Computed values

compound & symmetry & method & result \\
\hline
WMoNi$_4$ & Pmmm & r²SCAN & W 5d partial density of states at the Fermi level per eV per W atom 0.64; Mo 4d partial density of states at the Fermi level per eV per Mo atom 0.83; Ni 3d partial density of states at the Fermi level per eV per Ni atom 0.49 \\
Ba$_2$Mg$_3$Pt$_2$ & C2/m & r²SCAN & Ba 5d partial density of states at the Fermi level per eV per Ba atom 0.72; Pt 5d partial density of states at the Fermi level per eV per Pt atom 0.13 \\